{"compound": "barium iridium silicide (BaIrSi)", "space_group": "P4/nmm, no. 129", "method": "optB86b-vdW", "net magnetic moment [μB per atom]": 0.00}
{"compound": "lutetium titanium oxide (Lu2TiO5)", "space_group": "Cmcm, no. 63", "method": "HSE06", "net magnetic moment [μB per atom]": 0.00}
{"compound": "TiVS3", "space_group": "P21/m", "method": "r2SCAN", "net magnetic moment [μB per atom]": 0.00}
{"compound": "V2Cu", "space_group": "I4/mmm", "method": "LDA", "net magnetic moment [μB per atom]": 0.00}
{"compound": "As2CuMn2O2Sr2", "space_group": "I-4m2, no. 119", "method": "r2SCAN", "net magnetic moment [μB per atom]": 0.01}
{"compound": "barium strontium gold nitride (BaSrAuN)", "space_group": "Cmcm, no. 63", "method": "r2SCANh", "net magnetic moment [μB per atom]": 0.00}
{"compound": "lithium aluminum oxide (LiAlO2)", "space_group": "P41212, no. 92", "method": "r2SCAN", "net magnetic moment [μB per atom]": 0.00}
{"compound": "CuGaI4", "space_group": "I-4", "method": "r2SCAN", "net magnetic moment [μB per atom]": 0.00}